Calculated properties

thermal ALD of Rh on Rh(211) from Rh(MeCp)(chd), then NH3, doses: 10 Pa for 2 s then 100 Pa for 10 s, with 5 s purges, chd: 1,3-cyclohexadiene
functional: a mean-field microkinetic model on r2SCAN+rVV10//rev-vdW-DF2 (worse than guessing on published processes)
remark: this model missed its lab check; every site acts as a step edge in the model; the precursor already loosens a ligand as it lands; the model has no sink for the precursor's carbon, so any that stays limits growth; the slab's lower magnetic state isn't used; no growth of Rh, with solid C favoured; that may be false, as this functional puts deposition too far uphill; not yet steady
net Rh loading per cycle at T = 200 °C: 0.099 atoms/nm²